{"compound": "Li3TaTe4", "space_group": "I-42m", "system": "temperature: 300", "method": "Boltzmann equation in r2SCAN", "mean κ_lat at T = 300 K obtained by solving the phonon Boltzmann equation with r2SCAN force constants [W/m-K]": 1.14, "lattice thermal conductivity along the least conductive direction at 300 K (BTE, r2SCAN) [W/m-K]": 1.07, "κL anisotropy (max/min) at 300 K from the r²SCAN phonon BTE": 1.11, "mean relative phonon linewidth at 300 K (r2SCAN) [%]": 5.3, "proportion of κL due to wave-like phonon tunnelling at 300 K (Boltzmann equation, r2SCAN) [%]": 8.73}
{"compound": "Mn2Pa", "space_group": "I4/mmm", "method": "r2SCAN meta-GGA", "highest magnetic moment on any atom [Bohr magnetons]": 3.60, "saturation magnetization [T]": 0.00, "absolute DOS spin polarization at EF [%]": 0.00, "energetic preference for ferromagnetism over the lowest-lying alternative ordering [meV per magnetic atom]": -150}
{"compound": "HfS2Tl3", "space_group": "R3m", "method": "r2SCAN+rVV10", "volume [Å^3/atom]": 25.7}
{"compound": "HfNi2S4", "space_group": "I4_1/a", "method": "r2SCAN meta-GGA", "E_form [eV/atom]": -0.98}